First-principles data

According to r2SCAN on r2SCAN+rVV10 geometries, a surface O atom (bonded to Hf, and to Al of the adsorbate; 0.1 Å above the adsorbate-free surface's top heavy atom) beside the adsorbed product of the step O-H* + O-AlMe(OiPr)* → (O)2Al(OiPr)* + CH4 (earlier: AlMe2(OiPr) monomer binds at O-H and loses Me as CH4) on OH-terminated m-HfO2(-111) (terminal OH: 2.3 nm⁻², bridging OH: 2.3 nm⁻²) (surface coverage 0.76 nm⁻²) (remark: the product may have lower forms) has a Bader charge of O (ground state) of -1.44 e and a Bader charge of O (with the core hole, counting its charge) of -0.82 e.
At the r2SCAN+rVV10 level, the etch step (*Ge)(*GeH)Ge(OH)2 + H2O(g) + H2O(g) → (*GeH)Ge(OH)3 + *GeH + H2O(g) (H2O breaking the Ge-Ge back bond, with a second H2O as the proton's relay; once the site has reacted with 1 H2O) on H-covered Ge(110) with one adatom bound to each topmost Ge (A_cell = 1.36 nm²) (remark: this method missed its lab check on barriers) shows an activation barrier (from the adsorbed state) of 1.05 eV, a transition-state energy (relative to the separated reactants) of 0.00 eV and a reverse barrier (from the adsorbed products) of 0.69 eV.